Within HSE06+D3, Bi4Te3S3 [Pmn21] is found to have an enthalpy of mixing ΔH_mix from the Pnma end members Bi₂S₃ and Bi₂Te₃ of 49.08 meV atom⁻¹.
monoclinic ordered Bi₂Te₂.₂₅S₀.₇₅ [Pm, monoclinic] was studied in LDA (remark: doubtful: it includes the strain energy of another functional's geometry), where its enthalpy of mixing ΔH_mix from the Pnma end members Bi₂S₃ and Bi₂Te₃ equals 32.52 meV atom⁻¹.